First-principles data

1. Fe3Si [Pm-3n, #223]: DFT-r2SCAN ρ 6.99 g/cc, energy relative to competing phases -28 meV atom⁻¹, E_coh 4.88 eV/atom, N(EF) 0.39 per eV per atom [measured: Fe3Si (D0_3, Fm-3m): density 7.25 g/cm³ (from lattice parameters)]
2. Tl2Sc6Sb3Se6 [P-31m, #162]: DFT-r2SCAN ρ 5.44 g/cc, E_coh 4.40 eV/atom, N(EF) 0.11 per eV per atom
3. KAlSi4Te10 [I-4, #82]: DFT-r2SCAN ρ 3.36 g/cc, E_coh 3.15 eV/atom
4. NbS2Br2 [C2/m, #12]: DFT-r2SCAN ρ 4.06 g/cc, energy relative to competing phases -38 meV atom⁻¹, E_coh 4.01 eV/atom
5. Ge3Mo4N3 [P6_3/mcm, #193]: DFT-r2SCAN ρ 8.13 g/cc, E_coh 4.98 eV/atom, N(EF) 0.452 per eV per atom
6. AgPt17S36 [P-3m1, #164]: HSE06+D3 ρ 8.43 g/cc, energy relative to competing phases 39 meV atom⁻¹
7. TiNi6Pt4ZnAl8 [I-4, #82]: DFT-r2SCAN ρ 9.33 g/cc, energy relative to competing phases 50 meV atom⁻¹, E_coh 5.04 eV/atom, N(EF) 0.42 per eV per atom
8. AlB2-type ScB2: DFT-r2SCAN ρ 3.67 g/cc, energy relative to competing phases -463 meV atom⁻¹, E_coh 6.37 eV/atom, N(EF) 0.28 per eV per atom [measured: density 3.67 g/cm³ (hexagonal, theoretical density)]
9. Sc8Mg4Hf4As15Te [P4mm, #99]: DFT-r2SCAN ρ 6.05 g/cc, energy relative to competing phases 54 meV atom⁻¹, E_coh 4.67 eV/atom, N(EF) 0.14 per eV per atom
10. NbSb2 [C2/m, #12]: DFT-r2SCAN ρ 8.12 g/cc, energy relative to competing phases -97 meV atom⁻¹, E_coh 4.14 eV/atom, N(EF) 0.12 per eV per atom [measured: density 8.22 g/cm³ (monoclinic)]
11. Zn5O4F2 [Cm, #8]: DFT-r2SCAN ρ 4.92 g/cc, energy relative to competing phases 122 meV atom⁻¹, E_coh 3.64 eV/atom
12. Mg3MnO4 [Cmmm, #65]: r2SCAN+U ρ 4.08 g/cc, energy relative to competing phases 21 meV atom⁻¹
13. Be2Sn2AsP3 [C2]: DFT-r2SCAN ρ 4.29 g/cc, energy relative to competing phases 6 meV atom⁻¹, E_coh 3.67 eV/atom
14. LiTlCd2Te4 [Pmn2_1, #31]: r2SCAN+rVV10 ρ 5.75 g/cc, energy relative to competing phases 36 meV atom⁻¹, E_coh 2.59 eV/atom
15. HgVO3 [P-1, #2]: r2SCAN+rVV10 ρ 7.09 g/cc, energy relative to competing phases -22 meV atom⁻¹, E_coh 4.76 eV/atom
16. CsZr3Te2 [P4/nmm, #129]: rev-vdW-DF2 ρ 4.92 g/cc, energy relative to competing phases 64 meV atom⁻¹, N(EF) 0.63 per eV per atom
17. Y4GaThS4 [I4/m, #87]: DFT-PBEsol ρ 5.99 g/cc, energy relative to competing phases 28 meV atom⁻¹, N(EF) 0.41 per eV per atom
18. Ta3Cd [C2/m, #12]: DFT-r2SCAN ρ 14.63 g/cc, energy relative to competing phases 61 meV atom⁻¹, E_coh 6.18 eV/atom, N(EF) 0.88 per eV per atom
19. Hf2TaN3 [P-3m1]: DFT-r2SCAN ρ 14.28 g/cc, energy relative to competing phases 147 meV atom⁻¹, E_coh 7.43 eV/atom, N(EF) 0.32 per eV per atom
20. Ba16OTe15 [R3m, #160]: r2SCAN+rVV10 ρ 5.01 g/cc, E_coh 4.49 eV/atom
21. ZnInBr3 [Pnma, #62]: r2SCAN+rVV10 ρ 5.16 g/cc, energy relative to competing phases 31 meV atom⁻¹, E_coh 2.63 eV/atom
22. Ti3W2C4N [P6_3mc, #186]: DFT-r2SCAN ρ 9.49 g/cc, energy relative to competing phases 8 meV atom⁻¹, E_coh 7.40 eV/atom, N(EF) 0.31 per eV per atom
23. Hf3O [P6_322, #182]: DFT-r2SCAN ρ 13.37 g/cc, E_coh 6.94 eV/atom, N(EF) 0.534 per eV per atom
24. ThZrBi [P4/nmm, #129]: r2SCAN+rVV10 ρ 10.51 g/cc, energy relative to competing phases 7 meV atom⁻¹, E_coh 5.49 eV/atom, N(EF) 0.59 per eV per atom
25. AgCu4O5 [I4/m, #87]: r2SCAN+rVV10 ρ 6.95 g/cc, energy relative to competing phases 168 meV atom⁻¹, E_coh 3.93 eV/atom
26. Na2MgSn [P6_3/mmc, #194]: DFT-r2SCAN ρ 2.85 g/cc, energy relative to competing phases -39 meV atom⁻¹, E_coh 2.07 eV/atom
27. AgIn7V7O28(ClO4) [P1]: r2SCANh ρ 4.60 g/cc, energy relative to competing phases 70 meV atom⁻¹
28. La2NiZn2 [Cmcm, #63]: DFT-PBEsol ρ 7.10 g/cc, energy relative to competing phases 50 meV atom⁻¹, N(EF) 0.92 per eV per atom
29. LuTa4Re3Os2 [P4/mmm, #123]: DFT-r2SCAN ρ 18.44 g/cc, energy relative to competing phases 29 meV atom⁻¹, E_coh 7.97 eV/atom, N(EF) 0.21 per eV per atom
30. Hf2GeB2 [P63/mmc]: DFT-r2SCAN ρ 11.15 g/cc, energy relative to competing phases 65 meV atom⁻¹, E_coh 6.65 eV/atom, N(EF) 0.19 per eV per atom
31. CuScTiO4 [C2/m]: r2SCAN+U ρ 3.78 g/cc, energy relative to competing phases 43 meV atom⁻¹
32. K2MgSi [P6_3/mmc, #194]: DFT-r2SCAN ρ 1.68 g/cc, E_coh 2.00 eV/atom, N(EF) 0.006 per eV per atom